Simulation summary

crystal & symmetry & functional & result \\
\hline
AuGaTe$_2$ & P1, #1 & r2SCAN meta-GGA & r2SCAN gap without the coupling 0.54 eV \\
FeNi7Pd2 & P2/m & r2SCAN meta-GGA & mean Bader basin volume (Fe) 10.4 Å³; mean Bader basin volume (Ni) 10.9 Å³; mean Bader basin volume (Pd) 15.2 Å³ \\
Sr$_8$Ag$_3$Au$_2$ & Cmmm, #65 & r2SCAN meta-GGA & states at the Fermi level 0.85 per eV per atom \\
Ga$_2$GeO$_4$ & Ama2, #40 & r2SCAN meta-GGA & mean electron effective mass 1.40 electron masses \\